Calculated properties

formula, space group, case, method, remark, ⁹¹Zr dipolar hyperfine term T (A∥ = a_iso + 2T) [MHz]
monoclinic O2Zr, -, "Pt_{Zr} defect, charge +1, spin 1/2, about C1 symmetry, nucleus: Zr with 7 O at 2.03 to 2.38 Å, 2.38 Å from the atom with the most spin", PBEsol on HSE06 geometries, hardly checked against measurements for such a metal; the isotropic part lacks core polarization, 0.20
HfO4Zr, No. 7, "W_{Hf}-La_{Zr}, polar orthorhombic phase, Hf and Zr in alternate (001) planes, charge 0, spin 1/2, about C1 symmetry, nucleus: Zr with 7 O at 2.03 to 2.26 Å, 3.48 Å from the atom with the most spin", DD-PBE0 on HSE06 geometries, hardly checked against measurements for such a metal; the isotropic part lacks core polarization, -0.42